{"formula": "Rb2N3I", "sg": "P4/mbm", "case": "arsenic on the nitrogen site (5-fold site), substituted fraction x = 1/12", "xc": "TASK", "computed largest gap near E_F [eV]": 3.497, "computed gap between the highest occupied and lowest unoccupied levels [eV]": 3.497}
{"formula": "Ruddlesden-Popper K3Zn2F7", "xc": "OFR2", "computed largest gap near E_F [eV]": 4.052, "computed gap between the highest occupied and lowest unoccupied levels [eV]": 4.052}
{"formula": "KPF6", "sg": "R-3", "xc": "r2SCAN+rVV10", "computed largest gap near E_F [eV]": 8.722, "computed gap between the highest occupied and lowest unoccupied levels [eV]": 8.722}
{"formula": "Ag2CdP2S6", "case": "sheet", "xc": "HISS", "computed largest gap near E_F [eV]": 3.713, "computed gap between the highest occupied and lowest unoccupied levels [eV]": 3.713}
{"formula": "In4P3Sb", "sg": "Pmm2", "case": "Pb substituting for In (next to 2 P and 2 Sb), 1 in 16", "xc": "DFT-HSE06", "computed largest gap near E_F [eV]": 0.319, "computed gap between the highest occupied and lowest unoccupied levels [eV]": 0.000}
{"formula": "scheelite-type BaWO4", "sg": "I41/a", "xc": "RS-DDH", "computed largest gap near E_F [eV]": 7.347, "computed gap between the highest occupied and lowest unoccupied levels [eV]": 7.347}
{"formula": "KO2Cl", "sg": "Cmcm", "case": "Te substituting for Cl, 1 in 8", "xc": "DFT-HSE06", "computed largest gap near E_F [eV]": 1.820, "computed gap between the highest occupied and lowest unoccupied levels [eV]": 1.820, "net spin magnetic moment per cell [μB]": 1}
{"formula": "BaAl4O7", "sg": "C2/c", "xc": "DFT-PBEsol", "computed largest gap near E_F [eV]": 3.674, "computed gap between the highest occupied and lowest unoccupied levels [eV]": 3.674}
{"formula": "Cu2ZnGeS3Te", "sg": "Cm", "xc": "DFT-HSE06", "computed largest gap near E_F [eV]": 1.136, "computed gap between the highest occupied and lowest unoccupied levels [eV]": 1.136}
{"formula": "ScGeSb3Te7", "sg": "P3m1", "xc": "rVV10", "computed largest gap near E_F [eV]": 0.301, "computed gap between the highest occupied and lowest unoccupied levels [eV]": 0.301}
{"formula": "MgHg2Zn5S8", "sg": "P3m1", "case": "aluminum on the zinc site (site 4 of 5), substituted fraction x = 1/15", "xc": "DFT-r2SCAN", "computed largest gap near E_F [eV]": 0.845, "computed gap between the highest occupied and lowest unoccupied levels [eV]": 0.000}
{"formula": "ScBi2SbTe6", "sg": "Pm", "xc": "DFT (LDA)", "computed largest gap near E_F [eV]": 0.596, "computed gap between the highest occupied and lowest unoccupied levels [eV]": 0.596}